crystal  symmetry  method  g(E$_{F}$) [per eV per atom]
HfZrZn6  P-6m2  DFT (r2SCAN)  0.44
monoclinic In$_{3}$Ga$_{7}$  C2/m  DFT (r2SCAN)  0.37